Computed values

| Compound | Symmetry | Theory | Density [g/cm³] | Energy above competing phases [meV/atom] | Cohesive energy [eV/atom] |
|---|---|---|---|---|---|
| barium tetragermanate-type BaSi4O9 | P321 | r²SCAN | 3.98 | 30 | 6.39 |